Simulation summary

According to r2SCAN, monoclinic SrIr2Sb2 in C2/m, monoclinic has an unscreened plasma frequency of 3.77 eV, a root-mean-square Fermi velocity of 6.17 ×10⁵ m/s, a figure of merit ρ_0λ of 22.0 ×10⁻¹⁶ Ω m², a minimum plasma frequency of 3.07 eV, an ω_p,max of 4.13 eV and a ρ_0λ along the best axis of 18.0 ×10⁻¹⁶ Ω m².

According to r2SCAN, rhombohedral Ni3Pt4 in R3, rhombohedral has an unscreened plasma frequency of 4.34 eV, a root-mean-square Fermi velocity of 3.15 ×10⁵ m/s, a figure of merit ρ_0λ of 10.6 ×10⁻¹⁶ Ω m², a minimum plasma frequency of 4.19 eV, an ω_p,max of 4.64 eV and a ρ_0λ along the best axis of 9.81 ×10⁻¹⁶ Ω m².

According to r2SCAN, orthorhombic Ru2ZnSi in Cmcm, orthorhombic has an unscreened plasma frequency of 5.57 eV, a root-mean-square Fermi velocity of 4.33 ×10⁵ m/s, a figure of merit ρ_0λ of 7.66 ×10⁻¹⁶ Ω m², a minimum plasma frequency of 5.19 eV, an ω_p,max of 5.84 eV and a ρ_0λ along the best axis of 6.90 ×10⁻¹⁶ Ω m².

According to r2SCAN, orthorhombic TaMnSi in Pnma, orthorhombic has an unscreened plasma frequency of 2.20 eV, a root-mean-square Fermi velocity of 3.24 ×10⁵ m/s, a figure of merit ρ_0λ of 35.3 ×10⁻¹⁶ Ω m², a minimum plasma frequency of 2.09 eV, an ω_p,max of 2.30 eV and a ρ_0λ along the best axis of 31.9 ×10⁻¹⁶ Ω m².

According to r2SCAN, tetragonal BaRu2Si2 in I4/mmm, tetragonal has an unscreened plasma frequency of 2.97 eV, a root-mean-square Fermi velocity of 4.72 ×10⁵ m/s, a figure of merit ρ_0λ of 27.7 ×10⁻¹⁶ Ω m², a minimum plasma frequency of 2.49 eV, an ω_p,max of 3.19 eV and a ρ_0λ along the best axis of 24.4 ×10⁻¹⁶ Ω m².

At the r2SCAN level, NiRu4Ir5 in P4/mmm shows an unscreened plasma frequency of 7.38 eV, a root-mean-square Fermi velocity of 5.36 ×10⁵ m/s, a figure of merit ρ_0λ of 5.30 ×10⁻¹⁶ Ω m², a minimum plasma frequency of 5.53 eV, an ω_p,max of 8.15 eV and a ρ_0λ along the best axis of 4.36 ×10⁻¹⁶ Ω m².

At the r2SCAN level, cubic CaMg2 in Fd-3m, cubic shows an unscreened plasma frequency of 5.11 eV, a root-mean-square Fermi velocity of 6.54 ×10⁵ m/s and a figure of merit ρ_0λ of 13.6 ×10⁻¹⁶ Ω m².

At the r2SCAN level, orthorhombic Ca2Rh2Zn in Immm, orthorhombic shows an unscreened plasma frequency of 4.05 eV, a root-mean-square Fermi velocity of 5.56 ×10⁵ m/s, a figure of merit ρ_0λ of 17.7 ×10⁻¹⁶ Ω m², a minimum plasma frequency of 3.01 eV, an ω_p,max of 4.78 eV and a ρ_0λ along the best axis of 13.7 ×10⁻¹⁶ Ω m².

At the r2SCAN level, rhombohedral Sc4Pt2CuZn in R-3m, rhombohedral shows an unscreened plasma frequency of 4.61 eV, a root-mean-square Fermi velocity of 5.02 ×10⁵ m/s, a figure of merit ρ_0λ of 12.2 ×10⁻¹⁶ Ω m², a minimum plasma frequency of 4.57 eV, an ω_p,max of 4.63 eV and a ρ_0λ along the best axis of 12.1 ×10⁻¹⁶ Ω m².

According to r2SCAN, cubic Y4RuIn in F-43m, cubic has an unscreened plasma frequency of 1.33 eV, a root-mean-square Fermi velocity of 1.57 ×10⁵ m/s and a figure of merit ρ_0λ of 46.4 ×10⁻¹⁶ Ω m².

At the r2SCAN level, tetragonal Zr6In2C in P4/mmm, tetragonal shows an unscreened plasma frequency of 2.81 eV, a root-mean-square Fermi velocity of 2.86 ×10⁵ m/s and a figure of merit ρ_0λ of 19.4 ×10⁻¹⁶ Ω m².

According to r2SCAN, rhombohedral Ca3Ni7Sn2 in R-3m, rhombohedral has an unscreened plasma frequency of 3.21 eV, a root-mean-square Fermi velocity of 3.70 ×10⁵ m/s, a figure of merit ρ_0λ of 18.8 ×10⁻¹⁶ Ω m², a minimum plasma frequency of 1.98 eV, an ω_p,max of 4.81 eV and a ρ_0λ along the best axis of 8.89 ×10⁻¹⁶ Ω m².

At the r2SCAN level, monoclinic Pd8Si2P in C2/m, monoclinic shows an unscreened plasma frequency of 4.46 eV, a root-mean-square Fermi velocity of 6.15 ×10⁵ m/s, a figure of merit ρ_0λ of 16.1 ×10⁻¹⁶ Ω m², a minimum plasma frequency of 3.29 eV, an ω_p,max of 5.41 eV and a ρ_0λ along the best axis of 12.0 ×10⁻¹⁶ Ω m².

At the r2SCAN level, Sc2NiGe2 in C2/m shows an unscreened plasma frequency of 2.74 eV, a root-mean-square Fermi velocity of 3.17 ×10⁵ m/s, a figure of merit ρ_0λ of 22.8 ×10⁻¹⁶ Ω m², a minimum plasma frequency of 2.43 eV, an ω_p,max of 2.95 eV and a ρ_0λ along the best axis of 19.1 ×10⁻¹⁶ Ω m².

According to r2SCAN, rhombohedral Zr3N in R-3c, rhombohedral has an unscreened plasma frequency of 3.00 eV, a root-mean-square Fermi velocity of 2.84 ×10⁵ m/s, a figure of merit ρ_0λ of 16.0 ×10⁻¹⁶ Ω m², a minimum plasma frequency of 2.70 eV, an ω_p,max of 3.52 eV and a ρ_0λ along the best axis of 12.0 ×10⁻¹⁶ Ω m².

According to r2SCAN, orthorhombic MgPt2In in Pmm2, orthorhombic has an unscreened plasma frequency of 7.15 eV, a root-mean-square Fermi velocity of 11.4 ×10⁵ m/s, a figure of merit ρ_0λ of 11.1 ×10⁻¹⁶ Ω m², a minimum plasma frequency of 5.78 eV, an ω_p,max of 7.84 eV and a ρ_0λ along the best axis of 9.27 ×10⁻¹⁶ Ω m².

According to r2SCAN, monoclinic Nd3Pd5Sn5 in C2/m, monoclinic has an unscreened plasma frequency of 2.66 eV, a root-mean-square Fermi velocity of 3.85 ×10⁵ m/s, a figure of merit ρ_0λ of 29.4 ×10⁻¹⁶ Ω m², a minimum plasma frequency of 1.68 eV, an ω_p,max of 3.62 eV and a ρ_0λ along the best axis of 16.7 ×10⁻¹⁶ Ω m².

According to r2SCAN, orthorhombic SmNiGe3 in Cmmm, orthorhombic has an unscreened plasma frequency of 4.03 eV, a root-mean-square Fermi velocity of 6.77 ×10⁵ m/s, a figure of merit ρ_0λ of 21.8 ×10⁻¹⁶ Ω m², a minimum plasma frequency of 2.49 eV, an ω_p,max of 4.72 eV and a ρ_0λ along the best axis of 16.1 ×10⁻¹⁶ Ω m².

According to r2SCAN, orthorhombic Y2Zn5Si in Cmcm, orthorhombic has an unscreened plasma frequency of 3.39 eV, a root-mean-square Fermi velocity of 4.58 ×10⁵ m/s, a figure of merit ρ_0λ of 21.8 ×10⁻¹⁶ Ω m², a minimum plasma frequency of 2.20 eV, an ω_p,max of 4.53 eV and a ρ_0λ along the best axis of 13.0 ×10⁻¹⁶ Ω m².

According to r2SCAN, VCu4ZnAl2 in P4/mmm has an unscreened plasma frequency of 3.37 eV, a root-mean-square Fermi velocity of 4.50 ×10⁵ m/s, a figure of merit ρ_0λ of 21.0 ×10⁻¹⁶ Ω m², a minimum plasma frequency of 2.05 eV, an ω_p,max of 3.87 eV and a ρ_0λ along the best axis of 16.5 ×10⁻¹⁶ Ω m².

At the r2SCAN+rVV10 level, Y2RhTe in R3m shows an unscreened plasma frequency of 3.26 eV, a root-mean-square Fermi velocity of 4.10 ×10⁵ m/s, a figure of merit ρ_0λ of 20.7 ×10⁻¹⁶ Ω m², a minimum plasma frequency of 3.06 eV, an ω_p,max of 3.35 eV and a ρ_0λ along the best axis of 17.6 ×10⁻¹⁶ Ω m².

According to r2SCAN+rVV10, monoclinic La4AuBr5 in C2/m, monoclinic has an unscreened plasma frequency of 1.68 eV, a root-mean-square Fermi velocity of 2.86 ×10⁵ m/s, a figure of merit ρ_0λ of 53.0 ×10⁻¹⁶ Ω m², a minimum plasma frequency of 0.69 eV, an ω_p,max of 2.07 eV and a ρ_0λ along the best axis of 36.9 ×10⁻¹⁶ Ω m².

According to r2SCAN, orthorhombic CaNiZn in Pnma, orthorhombic has an unscreened plasma frequency of 4.15 eV, a root-mean-square Fermi velocity of 5.25 ×10⁵ m/s, a figure of merit ρ_0λ of 15.6 ×10⁻¹⁶ Ω m², a minimum plasma frequency of 3.70 eV, an ω_p,max of 4.63 eV and a ρ_0λ along the best axis of 12.5 ×10⁻¹⁶ Ω m².

At the r2SCAN level, monoclinic SbP5 in P2_1/m, monoclinic shows an unscreened plasma frequency of 1.29 eV, a root-mean-square Fermi velocity of 3.59 ×10⁵ m/s, a figure of merit ρ_0λ of 112 ×10⁻¹⁶ Ω m², a minimum plasma frequency of 1.08 eV, an ω_p,max of 1.39 eV and a ρ_0λ along the best axis of 96.3 ×10⁻¹⁶ Ω m².